Computed values

When Sb4SeTe5 (P2/m) is calculated with PET-OMat-S+D3(BJ) (machine-learned potential), the volume is 31 A^3/atom. When a (100)-oriented surface of Sc4InN5 (C2/m) (slab thickness = 9.2 Å) is calculated with PBEsol, the electron work function is 3.5 eV.